crystal & method & remark & work of separation to the crystal's plain, relaxed faces [J/m²] & work of cleaving the perfect crystal on the boundary's planes [J/m²] \\
\hline
the Σ17 (334)[1-10] symmetric tilt grain boundary in bcc W & r²SCAN & not checked against measurements & 5.18 & 7.79 \\
Σ75 (7-51)[11-2] symmetric tilt grain boundary in rock-salt TiN & r²SCAN & not checked against measurements & 3.18 & 5.54 \\